Simulation summary

When Mo₂AgYO₈ (P3̄m1, no. 164) is calculated with HSE06+BSE, the binding energy of the lowest direct exciton is 1.854 eV, the energy of the lowest bright exciton is 3.817 eV and the refractive index at 589 nm with excitons is 1.973.

When AgScCa₂S₄ (P2/m, no. 10) (uniaxial [100] strain of +2.4%, laterally clamped) is calculated with HSE06 hybrid DFT, the mean distance to the nearest neighbour is 2.710 Å, the shortest distance from Ca to its first shell of neighbours is 2.776 Å and the longest distance from Ca to its first shell of neighbours is 2.977 Å.

When In3AlAs2Sb2 (P-4m2) (on the lattice of In3AlP2Sb2) is calculated with CAM-B3LYP, the theoretical band gap is 3.3 eV.

We ran WC on CmPt₂ (Fd3̄m, no. 227) (pressure: 3 GPa) and found that its density of states within about 0.2 eV of the Fermi level is 0.498 states/eV per atom, its spin polarisation near the Fermi level is -7.51 % and its largest spin moment on one atom is 6.637 μB.

When Tl₃ZnNi₄La₂ (P4̄m2, no. 115) is calculated with PBEsol+DMFT, the theoretical band gap is 0.0 eV.

When CoAu7Si2 (I4/mmm) is calculated with MACE-MPA-0 (machine-learned potential), the elastic constant C44 is 33.55 GPa, the Poisson's ratio (Hill average) is 0.406, the longitudinal speed of sound in a polycrystal is 3.251 km/s, the transverse speed of sound in a polycrystal is 1.293 km/s and the elastic Debye temperature is 167.5 K.

When In₂PdRh (Pm3̄m, no. 221) is calculated with HSE06 hybrid DFT (remark: doubtful: it includes the strain energy of another functional's geometry), the energy relative to the Fm-3m order is -17.63 meV/atom.

When Mo₁₃V₃ (Amm2, no. 38) is calculated with HSE06 hybrid DFT, the theoretical band gap is 0.0 eV.